Computed values

compound, symmetry, system, functional, remark, result
NaMoO₂, R3̄m, "(112̄0) plane strained biaxially by +1.5%, remaining dimensions unchanged", DFT (LDA), -, density of states within about 0.2 eV of the Fermi level 0.274 states/eV per atom; mean Fermi velocity 6.165 10⁵ m/s
Pt3Ge, C2/m, -, DFT-r2SCAN, doubtful, density of states within about 0.2 eV of the Fermi level 0.212 states/eV per atom
Hf₂TiMoC₄, C2/m, "under uniaxial strain of -1.5% in the [010] direction, other dimensions fixed", DFT-PBEsol, -, "density of states within about 0.2 eV of the Fermi level 0.340 states/eV per atom; energy relative to the unstrained cell 4.661 meV/atom; uniaxial stress, positive in tension -8.590 GPa"
Bi2TiAlO6, P4/mmm, -, DFT-r2SCAN, -, density of states within about 0.2 eV of the Fermi level 0.296 states/eV per atom
WMoCo₆, P6̄m2, [112̄0] axis strained uniaxially by +3%, r2SCAN+rVV10, -, density of states within about 0.2 eV of the Fermi level 0.695 states/eV per atom; spin polarisation near the Fermi level 25.46 %; largest spin moment on one atom 0.913 μB
Ni2GeSi, Pmc21, -1.5% biaxial strain in the (100) plane, DFT (LDA), -, density of states within about 0.2 eV of the Fermi level 0.282 states/eV per atom
YPt2Ga2, I4/mmm, -1.5% biaxial strain in the (110) plane, optB88-vdW, -, density of states within about 0.2 eV of the Fermi level 0.541 states/eV per atom
CdHgO2, P4/mmm, "+2.25% uniaxial strain along [100], other dimensions held", DFT (LDA), -, density of states within about 0.2 eV of the Fermi level 0.164 states/eV per atom; mean Fermi velocity 3.607 10⁵ m/s